First-principles data

Task: estimate the GGA-PBEsol result for La2S2Po in C2/m.
Answer: lattice parameter a 8.147 Å, lattice parameter b 4.705 Å, lattice parameter c 7.820 Å, theoretical density 6.104 g/cm³, mean nearest-neighbour (NN) spacing 2.938 Å and average distance between S and its 4 nearest neighbours 2.820 Å

Q: What does r²SCAN give for KNa2Sb in Fm-3m?
A: The lattice parameter a is 7.707 Å, the theoretical density is 3.001 g/cm³ and the mean nearest-neighbour (NN) spacing is 3.337 Å.
As measured, it has a = 7.723 Å (DO3 type, cubic).

Q: What does r²SCAN+D3(BJ) give for BiSbSTe2 in C2/m?
A: The lattice parameter a is 20.43 Å, the lattice parameter b is 4.225 Å, the lattice parameter c is 7.270 Å, the theoretical density is 6.580 g/cm³, the mean nearest-neighbour (NN) spacing is 2.828 Å and the cell angle beta (conventional cell) is 96.05 deg.

Q: What does GGA-PBEsol give for Ta2W2MoN5 in P3m1?
A: The lattice parameter a is 2.882 Å, the lattice parameter c is 14.27 Å, the theoretical density is 14.49 g/cm³, the mean nearest-neighbour (NN) spacing is 2.177 Å, the min. N–1NN distance is 2.148 Å and the distance from N to its farthest first-shell neighbor is 2.223 Å.